{"formula": "Pd2Al", "sg": "Pnma", "xc": "r²SCAN", "modulus of elasticity in shear [GPa]": 57.1, "modulus of elasticity in tension [GPa]": 154, "Poisson ratio": 0.35, "density [g/cm³]": 9.26, "inverse volume compressibility [GPa]": 174, "universal anisotropy index A^U": 0.38, "experimental value": "density 9.339 g/cm³ (X-ray)"}
{"formula": "Ca₂Pt₅Ge₃", "sg": "Ibam", "xc": "r²SCAN", "density of states at the Fermi level with spin-orbit coupling [per eV per atom]": 0.51}
{"formula": "K₃IrCl₆", "sg": "P2₁/c", "xc": "r²SCAN+rVV10 shifted to the HSE06 gap", "threshold energy for direct absorption of 1 per micrometer [eV]": 3.72, "calculated excess of the optical onset over the energy gap [eV]": 0.15, "threshold energy for direct absorption of 10 per micrometer [eV]": 4.12, "optical absorption coefficient for vertical transitions at a wavelength of 589 nm [per μm]": 0.00, "maximum theoretical PV efficiency for a 0.5-micrometer-thick absorber (direct absorption only) [%]": 0.5}
{"formula": "NaPbBrF₂", "sg": "P4mm", "xc": "r²SCAN", "electric field gradient (EFG) Vzz at bromine nuclei [×10²¹ V/m²]": -0.74, "bromine electric field gradient (EFG) asymmetry parameter": 0.00, "size of the Br NMR quadrupolar coupling CQ [MHz]": 5.52, "frequency of the uppermost Br NQR line [MHz]": 2.76, "electric field gradient (EFG) Vzz at fluorine nuclei [×10²¹ V/m²]": 3.77, "fluorine electric field gradient (EFG) asymmetry parameter": 0.90}
{"formula": "calcium wolframate", "sg": "I4₁/amd", "xc": "r²SCAN", "calculated Eg^dir (with SOC) [eV]": 4.91}
{"formula": "Ca₂Mg₃Au₂Ga", "sg": "Cm", "xc": "r²SCAN", "electric field gradient (EFG) Vzz at gallium nuclei [×10²¹ V/m²]": -1.89, "gallium electric field gradient (EFG) asymmetry parameter": 0.87, "size of the Ga NMR quadrupolar coupling CQ [MHz]": 7.83, "frequency of the uppermost Ga NQR line [MHz]": 4.39}
{"formula": "ordered TiTa₀.₅Nb₂.₅", "sg": "I4/mmm", "xc": "r²SCAN", "Drude plasma frequency [eV]": 5.66, "square root of the mean-square Fermi velocity [×10⁵ m/s]": 4.15, "ρ0 × λ [×10⁻¹⁶ Ω m²]": 7.00, "minimum plasma frequency [eV]": 5.15, "ωp,max [eV]": 6.55, "ρλ along the most favorable axis [×10⁻¹⁶ Ω m²]": 5.06}
{"formula": "K₃VO₃S", "sg": "P2₁/m", "xc": "r²SCAN", "elastic constant C44 [GPa]": 19.3, "elastic constant C55 [GPa]": 16.5, "elastic constant C66 [GPa]": 12.6, "elastic constant C15 [GPa]": 4.7, "elastic constant C25 [GPa]": -0.2, "elastic constant C35 [GPa]": -0.3}